Computed values

Formula	System	Method	Remark	Result
(001) surface of hydroxylated monoclinic ZrO₂, 7.5 bridging OH groups per nm², following adsorption of 7.5 HCl per nm²	surface area of 1.07 nm² per cell	r2SCAN+rVV10	a rebuilt layer, which a real surface needn't reach	pre-modification mean Bader charge, lifted surface O bonded to 2 added H -1.28 e; mean q_Bader(O) after modification, lifted surface O bonded to 2 added H atoms -1.21 e
4H-SiC(11-20), clean before adsorbing 18.6 F nm⁻²	surface area of 1.07 nm² per cell	r2SCAN+rVV10	a rebuilt layer, which a real surface needn't reach	pre-modification mean Bader charge, lifted surface Si bonded to 3 added F 2.76 e; mean q_Bader(Si) after modification, lifted surface Si bonded to 3 added F atoms 3.30 e; average pre-modification Si–C bond distance over the unbroken backbonds of lifted surface Si coordinated to 3 added F 1.772 Å; mean interatomic distance r(Si–C) in the modified structure for intact back bonds of outward-displaced surface Si coordinated by 3 added F 1.869 Å